{"formula": "a-SiO2 slab with 4.1 surface OH per nm²", "case": "reaction O-H* + Ir(MeCp)(chd) → O-Ir(chd)* + MeCpH (Ir(MeCp)(chd) = (1,3-cyclohexadiene)(methylcyclopentadienyl)iridium) at a full inhibitor layer of (dimethylamino)trimethylsilane (bound by SiMe3(NMe2) + H* → SiC3H9* + C2H7N; 2.8 per nm²), 1.45 nm² surface unit cell", "xc": "ωB97M-V//r2SCAN+rVV10", "remark": "not checked against measurements; from a constrained structure, not a true saddle; one patch of a glass that a learned potential made; the slab has a lower form", "apparent activation energy relative to the separated reactants [eV]": 3.29, "barrier height measured from the adsorbed state [eV]": 4.05, "transition-state destabilization by the inhibitor (positive if raised), inhibited minus uninhibited surface at their respective best sites [eV]": 2.29}
{"formula": "bare Ru(10-10)", "case": "reaction MoF6 → MoF5* + F*, 0.92 nm² cell", "xc": "RPBE//r2SCAN+rVV10", "remark": "not checked against measurements; its electronic state is in doubt; r2SCAN+rVV10's magnetism here may be an artefact", "reaction energy with the products still adsorbed and the surface annealed, referenced to the separated reactants [eV]": -1.77}
{"formula": "hydroxylated monoclinic ZrO2(-111), with 4.5 bridging OH per nm², carrying the product of Ru(chd)(CO)3 → Ru(chd)(CO)2* + CO", "case": "reaction Ru(chd)(CO)2* + H2 → Ru(chd)(CO)(H2)* + CO, 1.33 nm² surface unit cell", "xc": "optB88-vdW//r2SCAN+rVV10", "remark": "not checked against measurements", "barrier height measured from the adsorbed state [eV]": 1.37, "apparent activation energy relative to the separated reactants [eV]": 1.24, "reaction energy to the adsorbed products, relative to the separated reactants [eV]": 1.06, "reaction energy including product desorption, relative to the separated reactants [eV]": 1.42, "by-product desorption energy [eV]": 0.36}
{"formula": "(110) face of molybdenum with a half monolayer of atomic oxygen adsorbed in threefold hollow positions (2×1 periodicity)", "case": "reaction Hf(NMe2)4 → C8H23HfN4* + H* (by C-H scission, on the surface's metal atoms; Hf(NMe2)4 = tetrakis(dimethylamido)hafnium) at a full inhibitor layer of aniline (bound by aniline → C6H6N* + ½ H2; 3.9 per nm²), 1.82 nm² surface unit cell", "xc": "optB88-vdW//r2SCAN+rVV10", "remark": "not checked against measurements; a product has no bond to the surface, and might desorb; the inhibitors move aside, over an unknown barrier", "reaction energy to the adsorbed products, relative to the separated reactants [eV]": 0.09}
{"formula": "Cu2O(100) with 5.6 bridging OH per nm² (a model of copper's native oxide), carrying the product of CoCp(CO)2 → C7H4CoO2* + H* (by C-H scission)", "case": "H2 adsorbed, cell footprint 1.43 nm², gas pressure set to 10 Pa", "xc": "transition-state theory on HSE06-D3(BJ)//r2SCAN+rVV10", "remark": "not checked against measurements; the precursor's own reaction is doubtful", "log10 of the equilibrium site occupancy (fraction of sites) by the intact molecule at 250 °C, neglecting reactions": -7.6}
{"formula": "bare NiSi(010), in the setting Pnma, whose b is the shortest axis", "case": "tetrakis(dimethylamido)hafnium adsorbed, 1.13 nm² cell, gas at 10 Pa", "xc": "transition-state theory on optB88-vdW//r2SCAN+rVV10", "remark": "not checked against measurements; crowded by its periodic images; the slab has a lower form", "log10 of the equilibrium site occupancy (fraction of sites) by the intact molecule at 250 °C, neglecting reactions": 0.0}
{"formula": "Si(100)-(2×1) surface with one NH2 and one H per dimer and all NH2 groups aligned on one side of the row", "case": "reaction Si-H* + Ru(dmbd)(CO)3 → Si-Ru(CO)3(dmbd·H)* (Ru(dmbd)(CO)3 = tricarbonyl(2,3-dimethylbutadiene)ruthenium), 1.18 nm² surface unit cell", "xc": "rev-vdW-DF2//r2SCAN+rVV10", "remark": "not checked against measurements", "reaction energy to the adsorbed products, relative to the separated reactants [eV]": 0.02}
{"formula": "Cu(111) (clean surface)", "case": "reaction [C4H2S]H* + RuO4 → [C4H2S]ORuO2(OH)* at a full inhibitor layer of thiophene (bound by thiophene → C4H3S* + ½ H2; 4.7 per nm²), 1.48 nm² surface unit cell", "xc": "optB88-vdW//r2SCAN+rVV10", "remark": "not checked against measurements", "apparent activation energy relative to the separated reactants [eV]": -0.26, "reaction energy to the adsorbed products, relative to the separated reactants [eV]": -1.75}
{"formula": "a-MoO3 surface (4.1 OH nm⁻²) representing the native oxide of molybdenum", "case": "reaction Ru(EtCp)2 → C14H17Ru* + H* (by C-H scission; Ru(EtCp)2 = bis(ethylcyclopentadienyl)ruthenium) at a full inhibitor layer of bis(dimethylamino)dimethylsilane (bound by SiMe2(NMe2)2 + H* → SiC4H12N* + C2H7N; 2.0 per nm²), less one molecule per cell,, cell footprint 1.46 nm², gas pressure set to 10 Pa", "xc": "transition-state theory on HSE06-D3(BJ)//r2SCAN+rVV10", "remark": "not checked against measurements; from a constrained structure, not a true saddle; one patch of a glass that a learned potential made; the adsorbed precursor is ionized, so this holds only at about one per cell; the product can fall back, so it assumes a further step that takes 1 s; with estimated vibrations", "log10 of the net rate per site in s⁻¹ at 150 °C, ignoring competing reactions": -3.9, "log10 of the net rate per site in s⁻¹ at 250 °C, ignoring competing reactions": -5.8, "log10 of the net rate per site in s⁻¹ at 350 °C, ignoring competing reactions": -7.1}
{"formula": "AlN(0001), with NH2 on three in four of the top Al atoms and NH3 on the rest, carrying the product of RuCpEt(CO)2 → Ru(C5H5)Et(CO)* + CO", "case": "reaction Ru(C5H5)Et(CO)* + H2 → Ru(C5H5)Et(CO)(H2) (which leaves the surface, with the co-reactant's H-H bond parted), 1.00 nm² cell", "xc": "HSE06-D3(BJ)//r2SCAN+rVV10", "remark": "not checked against measurements; the polar slab has an unscreened field; the precursor's own reaction is doubtful", "barrier height measured from the adsorbed state [eV]": 0.67, "apparent activation energy relative to the separated reactants [eV]": 0.57, "reaction energy to the adsorbed products, relative to the separated reactants [eV]": -0.47, "reaction energy including product desorption, relative to the separated reactants [eV]": 0.12, "by-product desorption energy [eV]": 0.59}
{"formula": "amorphous HfO2 with 6.7 OH per nm²", "case": "tris(cyclopentadienyl)lanthanum adsorbed, 1.19 nm² cell", "xc": "rev-vdW-DF2//r2SCAN+rVV10", "remark": "not checked against measurements; one patch of a glass that a learned potential made", "ΔE_ads for the molecularly adsorbed state (negative = stable) [eV]": -1.31}
{"formula": "pristine cubic TaN(100), distorted", "case": "reaction hexyne → C6H9* + H* (by C-H scission, on the surface's metal atoms; hexyne = 3-hexyne), 1.54 nm² surface unit cell", "xc": "rev-vdW-DF2//r2SCAN+rVV10", "remark": "not checked against measurements; a structure isn't fully relaxed; its electronic state is in doubt; the ideal slab's distortion is peculiar to this cell", "reaction energy to the adsorbed products, relative to the separated reactants [eV]": -2.48}
{"formula": "bare Pt(111)", "case": "reaction Ru(cymene)(chd) → Ru(chd)* + cymene* (Ru(cymene)(chd) = (1,3-cyclohexadiene)(p-cymene)ruthenium), 1.07 nm² cell, gas at 10 Pa", "xc": "transition-state theory on optB88-vdW//r2SCAN+rVV10", "remark": "r2SCAN+rVV10 missed its lab check on sticking probabilities; from a constrained structure, not a true saddle; its electronic state is in doubt; with estimated vibrations", "lg(k_rev/s⁻¹), T = 250 °C": 8.0}
{"formula": "W(110) (clean surface)", "case": "reaction MoO2(acac)2 → C10H13MoO6* + H* (by C-H scission; MoO2(acac)2 = bis(acetylacetonato)dioxomolybdenum) at a full inhibitor layer of acetylacetone (enol) (bound by Hacac → C5H7O2* + ½ H2; 2.7 per nm²), less one molecule per cell,, cell footprint 1.48 nm², gas pressure set to 10 Pa", "xc": "transition-state theory on rev-vdW-DF2//r2SCAN+rVV10", "remark": "not checked against measurements; assumes that the H is carried off; with estimated vibrations", "log10 of the net rate per site in s⁻¹ at 150 °C, ignoring competing reactions": 4.2, "log10 of the net rate per site in s⁻¹ at 250 °C, ignoring competing reactions": 4.1, "log10 of the net rate per site in s⁻¹ at 350 °C, ignoring competing reactions": 4.1}
{"formula": "pristine TiN(100)", "case": "reaction [C4H10O3P]* + Mo(CO)6 → [C4H10O3P]Mo(CO)5* + CO at a full inhibitor layer of butylphosphonic acid (bound by BuPO3H2 → PC4H10O3* + ½ H2; 5.6 per nm²), less one molecule per cell,, cell footprint 1.78 nm², gas pressure set to 10 Pa", "xc": "transition-state theory on r2SCAN+rVV10", "remark": "not checked against measurements; from a constrained structure, not a true saddle; with estimated vibrations", "log10 of the reactive uptake coefficient at 250 °C": -37.5}
{"formula": "a-Ta2O5 (4.7 OH/nm²) bearing O-MoOCl3* from O-H* + MoOCl4 → O-MoOCl3* + HCl", "case": "H2 adsorbed, 1.27 nm² surface unit cell", "xc": "HSE06-D3(BJ)//r2SCAN+rVV10", "remark": "not checked against measurements; one patch of a glass that a learned potential made; the precursor's own reaction is doubtful; the slab has a lower form", "ΔE_ads for the molecularly adsorbed state (negative = stable) [eV]": -0.11}
{"formula": "Rh(111) (clean surface)", "case": "reaction MoCl5 → MoCl4* + Cl* at a full inhibitor layer of butanethiol (bound by BuSH → C4H9S* + ½ H2; 7.0 per nm²), less one molecule per cell,, cell footprint 0.99 nm², gas pressure set to 10 Pa", "xc": "transition-state theory on rev-vdW-DF2//r2SCAN+rVV10", "remark": "not checked against measurements; an inhibitor lifts off the surface, over an unknown barrier; each molecule is taken to wait as the bound ion; from a constrained structure, not a true saddle; includes a rearrangement of the surface; its electronic state is in doubt; r2SCAN+rVV10's magnetism here may be an artefact; the adsorbed precursor is ionized, so this holds only at about one per cell; the inhibitors move aside, over an unknown barrier; the reference layer relaxed to a lower form; the top may be a constrained point on the way into the layer; with estimated vibrations", "Arrhenius activation energy of the reaction from the adsorbed state at 400 °C [eV]": 3.72, "log10 of the forward rate constant from the adsorbed state (s⁻¹) at 400 °C": -15.7}
{"formula": "disordered RuO2 layer on Ru(0001), with 3.8 OH per nm² (a model of ruthenium's native oxide)", "case": "tricarbonyl(trimethylenemethane)ruthenium adsorbed on a full inhibitor layer of acetylacetone (enol) (bound by Hacac + OH* → C5H7O2* + H2O; 2.5 per nm²), less one molecule per cell,, 1.57 nm² cell, gas at 10 Pa", "xc": "transition-state theory on optB88-vdW//r2SCAN+rVV10", "remark": "not checked against measurements; its electronic state is in doubt; one patch of a glass that a learned potential made; with estimated vibrations", "log10 of the equilibrium site occupancy (fraction of sites) by the intact molecule at 250 °C, neglecting reactions": -4.3}
{"formula": "amorphous Al2O3 with 7.2 OH per nm²", "case": "H2 adsorbed on a full inhibitor layer of trimethoxy(phenyl)silane (bound by SiPh(OMe)3 + H* → SiC8H11O2* + CH4O; 1.8 per nm²), 1.11 nm² cell", "xc": "r2SCAN+rVV10", "remark": "one patch of a glass that a learned potential made; the slab has a lower form", "adsorption-induced change in cell dipole moment, positive with the positive end outward [e Å]": 0.00, "zero-point energy correction to the adsorption energy [eV]": 0.08, "adsorption entropy ΔS_ads at 250 °C and 1 bar, harmonic approximation [J/(mol K)]": -89}
{"formula": "β-Si3N4(0001) surface with OH and NH densities of 6.0 and 6.0 nm⁻², respectively", "case": "trimethoxy(propyl)silane adsorbed, cell footprint 1.50 nm², gas pressure set to 10 Pa", "xc": "transition-state theory on r2SCAN+rVV10", "remark": "not checked against measurements; the slab has a lower form", "log10 of the equilibrium site occupancy (fraction of sites) by the intact molecule at 250 °C, neglecting reactions": -6.0}
{"formula": "hydroxylated wurtzite ZnO(0001), with 5.6 bridging OH per nm²", "case": "reaction Ru(dmbd)(CO)3 → RuC9H10O3* (in which the surface's O-H bond parts; Ru(dmbd)(CO)3 = tricarbonyl(2,3-dimethylbutadiene)ruthenium), 1.08 nm² cell", "xc": "r2SCAN+rVV10", "remark": "this method missed its lab check on barriers; the polar slab has an unscreened field", "apparent activation energy relative to the separated reactants [eV]": -0.30}
{"formula": "hydroxylated hexagonal La2O3(0001), with 10.0 OH per nm²", "case": "reaction O-H* + MoCl5 → O-MoCl4* + HCl at a full inhibitor layer of aniline (bound by aniline + OH* → C6H6N* + H2O; 3.3 per nm²), 1.20 nm² cell", "xc": "HSE06-D3(BJ)//r2SCAN+rVV10", "remark": "not checked against measurements; a surface atom is drawn up, over an unknown barrier; from a constrained structure, not a true saddle; the adsorbed precursor is ionized, so this holds only at about one per cell; the reference layer relaxed to a lower form; the slab has a lower form; the surface has many forms, and lower ones may exist; the true top may be higher", "barrier height measured from the adsorbed state [eV]": 0.83}
{"formula": "pristine NiAl(110)", "case": "reaction Ru(tmm)(CO)3 → C7H5O3Ru* + H* (by C-H scission; Ru(tmm)(CO)3 = tricarbonyl(trimethylenemethane)ruthenium), 0.92 nm² surface unit cell", "xc": "r2SCAN+rVV10", "remark": "not checked against measurements", "reaction energy with the products still adsorbed and the surface annealed, referenced to the separated reactants [eV]": -1.42}
{"formula": "bare C54-TiSi2(001) slab", "case": "H2O adsorbed on a full inhibitor layer of bis(dimethylamino)dimethylsilane (bound by SiMe2(NMe2)2 → SiC4H12N* + C2H6N*; 1.3 per nm²), 1.57 nm² surface unit cell", "xc": "rev-vdW-DF2//r2SCAN+rVV10", "remark": "r2SCAN+rVV10 missed its lab check on layers' densities and losses; the slab has a lower form", "ΔE_ads for the molecularly adsorbed state (negative = stable) [eV]": -0.67}
{"formula": "a-TiO2 slab with 4.1 surface OH per nm²", "case": "reaction Mo(C6H6)2 → Mo(C6H6)* + C6H6, 1.46 nm² surface unit cell", "xc": "optB88-vdW//r2SCAN+rVV10", "remark": "not checked against measurements; a structure isn't fully relaxed; its electronic state is in doubt; one patch of a glass that a learned potential made", "reaction energy to the adsorbed products, relative to the separated reactants [eV]": -0.65}